DFT results

Calculations on an O atom (bonded to 1 In and 2 Ga; 2.71 Å from the defect) at an O vacancy holding one H (charge +1; as H on metal; the missing O was bonded to 2 Ga; nearest metals Ga at 1.8 Å, Ga at 2.0 Å, Ga at 2.7 Å, In at 3.3 Å and In at 3.6 Å) in amorphous InGaO_x (In/Ga = 1/2) with LAK on r2SCAN geometries (remark: such values missed their lab check; a learned potential made the glass) yield a ¹⁷O quadrupole coupling C_Q (eQV_zz/h) of 5.01 MHz.
Calculations on an O atom (bonded to 2 In and 1 Ga at 1.86 to 2.19 Å) in amorphous oxide with a metal composition of In:Ga:Zn = 1:2:1 (pristine, quenched model 8) with r²SCAN (remark: such values missed their lab check; a learned potential made the glass; the sign means little, as η is near 1) yield a ¹⁷O quadrupole coupling C_Q (eQV_zz/h) of -4.53 MHz and an electric field gradient asymmetry parameter of 0.94.
With LAK on r2SCAN geometries, we obtain for an O atom (bonded to 1 In, 1 Ga and 1 Zn; 2.66 Å from the defect) at interstitial H (charge -1; as H on metal; nearest metals Zn at 1.6 Å, Zn at 1.7 Å, Zn at 2.8 Å, Zn at 2.8 Å and Ga at 3.0 Å) in amorphous oxide with a metal composition of In:Ga:Zn = 2:1:3 (remark: such values missed their lab check; a learned potential made the glass; usually not the lowest form at this charge) a ¹⁷O quadrupole coupling C_Q (eQV_zz/h) of 4.78 MHz.
With r²SCAN, we obtain for an O atom (bonded to 2 In and 2 Ga at 1.97 to 2.18 Å) in amorphous In-Ga oxide (In:Ga = 2:1) (defect-free, quenched sample 3) (remark: such values missed their lab check; a learned potential made the glass) a ¹⁷O quadrupole coupling C_Q (eQV_zz/h) of -2.11 MHz and an electric field gradient asymmetry parameter of 0.34.
Calculations on an O atom (bonded to 3 In and 1 Ga; 3.10 Å from the defect) at an O vacancy with one H 2.8 Å away (charge -1; as H on metal; the missing O was bonded to 1 In, 1 Ga and 2 Zn; the metals nearest to the vacant site are Ga at 1.5 Å, In at 1.8 Å, Zn at 2.7 Å, Zn at 2.9 Å and Zn at 3.0 Å) in amorphous In-Ga-Zn oxide (In:Ga:Zn = 3:1:2) with r²SCAN (remark: such values missed their lab check; a learned potential made the glass; it may ionize in a larger cell; metals trap two of the electrons, and in HSE06 such forms are almost never as stable as charge +1) yield a ¹⁷O quadrupole coupling C_Q (eQV_zz/h) of -3.08 MHz and an electric field gradient asymmetry parameter of 0.07.
Calculations on an O atom (neighbours Ga at 1.84 Å (which has 4 O), Zn at 1.90 Å (4 O), Zn at 1.96 Å (4 O); 3.99 Å from the defect) at an O vacancy holding two H (charge 0; as two H on metals; the missing O was bonded to 4 Zn; nearest metals Zn at 1.6 Å, Zn at 2.1 Å, Zn at 2.1 Å, Zn at 2.7 Å and Zn at 3.5 Å) in amorphous GaZnO_x (Ga/Zn = 1/5) with LAK on r2SCAN geometries (remark: such values missed their lab check; a learned potential made the glass; includes a lasting rearrangement of the glass) yield a ¹⁷O quadrupole coupling C_Q (eQV_zz/h) of 4.16 MHz and an electric field gradient asymmetry parameter of 0.53.
With LAK on r2SCAN geometries, we obtain for an O atom (bonded to 1 In and 2 Ga; 3.99 Å from the defect) at an O vacancy with one H 3.7 Å away (charge -1; as H on metal; the missing O was bonded to 1 In and 2 Ga; the metals nearest to the vacant site are In at 1.5 Å, In at 2.0 Å, In at 2.4 Å, In at 3.3 Å and Ga at 3.3 Å) in amorphous InGaO_x (In/Ga = 1/1) (remark: such values missed their lab check; a learned potential made the glass; it may ionize in a larger cell; metals trap two of the electrons, and in HSE06 such forms are almost never as stable as charge +1) a ¹⁷O quadrupole coupling C_Q (eQV_zz/h) of 3.36 MHz.
With r²SCAN, we obtain for an O atom (bonded to 2 Ga and 1 Zn at 1.83 to 1.88 Å) in amorphous GaZnO_x (Ga/Zn = 1/2) (pristine, quenched model 5) (remark: such values missed their lab check; a learned potential made the glass) a ¹⁷O quadrupole coupling C_Q (eQV_zz/h) of 5.79 MHz and an electric field gradient asymmetry parameter of 0.54.
Calculations on an O atom (bonded to 4 In; 3.41 Å from the defect) at an O vacancy (charge +2; the missing O was bonded to 4 In; nearest metals In at 2.1 Å, In at 2.2 Å, In at 2.5 Å, In at 2.7 Å and In at 3.0 Å) in amorphous In-Ga-Zn oxide (In:Ga:Zn = 10:1:1) with r²SCAN (remark: such values missed their lab check; a learned potential made the glass; includes a lasting rearrangement of the glass) yield a ¹⁷O quadrupole coupling C_Q (eQV_zz/h) of 2.73 MHz and an electric field gradient asymmetry parameter of 0.56.
With r²SCAN, we obtain for an O atom (bonded to 3 In and 1 Ga; 3.29 Å from the defect) at an O vacancy holding one H (charge +1; as H on metal; the missing O was bonded to 3 In and 1 Zn; nearest metals In at 2.2 Å, In at 2.3 Å, Zn at 2.5 Å, In at 2.6 Å and Ga at 3.3 Å) in amorphous In-Ga-Zn oxide (In:Ga:Zn = 4:1:1) (remark: such values missed their lab check; a learned potential made the glass; the sign means little, as η is near 1) a ¹⁷O quadrupole coupling C_Q (eQV_zz/h) of -2.03 MHz and an electric field gradient asymmetry parameter of 0.96.
With r²SCAN, we obtain for an O atom (bonded to 1 Ga and 2 Zn; to 2 Ga and 2 Zn without the defect; 1.62 Å from the defect) at interstitial H (charge +1; as a hydroxyl; nearest metals Ga at 2.3 Å, Ga at 2.4 Å, Ga at 2.6 Å, Zn at 2.6 Å and Zn at 3.0 Å) in amorphous Ga-Zn oxide (Ga:Zn = 2:1) (remark: such values missed their lab check; a learned potential made the glass) a ¹⁷O quadrupole coupling C_Q (eQV_zz/h) of -3.76 MHz and an electric field gradient asymmetry parameter of 0.83.
With r²SCAN, we obtain for an O atom (bonded to 4 Zn; 3.54 Å from the defect) at an O vacancy (charge +2; the missing O was bonded to 1 In and 2 Zn; nearest metals In at 2.2 Å, Zn at 2.7 Å, Zn at 2.8 Å, Zn at 2.8 Å and Zn at 3.0 Å) in amorphous In-Ga-Zn oxide (In:Ga:Zn = 5:1:6) (remark: such values missed their lab check; a learned potential made the glass; includes a lasting rearrangement of the glass) a ¹⁷O quadrupole coupling C_Q (eQV_zz/h) of -1.73 MHz and an electric field gradient asymmetry parameter of 0.25.